Simulation summary

At the HSE06 hybrid DFT level, Si on Hf's site next to Ti on Hf's site in monoclinic HfO2 [P21/c] (charge +1, spin 1/2, about C1 symmetry, nucleus: O with 3 Hf at 2.06 to 2.16 Å, 2.57 Å from the atom with the most spin) (remark: a lower, rearranged state exists) shows a net p spin on the atom (in its PAW sphere) of 0.010 electrons.